| crystal | space group | functional | mean distance between the selenium site and the 6 closest atoms [Å] |
|---|---|---|---|
| Pb3Hg2Se5 | C2/m, no. 12 | DFT (r2SCAN) | 3.008 |
| SnGeSe2 | Pm, no. 6 | DFT-PBEsol | 2.917 |